Computed values

Task: estimate the HSE06 with r²SCAN's spin-orbit shift result for 1L-ZrSeS/1L-Bi2Te2S.
Answer: calculated band gap of ZrSeS 1.38 eV

Q: What does HSE06 with r²SCAN's spin-orbit shift give for 1L-In2Se3-oct/1L-BiTeCl?
A: The calculated band gap of In2Se3-oct is 1.50 eV.

Task: estimate the HSE06 with r²SCAN's spin-orbit shift result for 1L-ZrSeS/1L-Bi2Te3.
Answer: calculated band gap of ZrSeS 1.38 eV

Task: estimate the HSE06 with r²SCAN's spin-orbit shift result for ZrSeS on GeBi2Te4.
Answer: calculated band gap of ZrSeS 1.38 eV